Computed values

formula & space group & case & theory & work function Φ [eV] \\
\hline
SrPd2P4 & I4/mmm & (100) surface, 10.3 Å film & mBEEF & 4.59 \\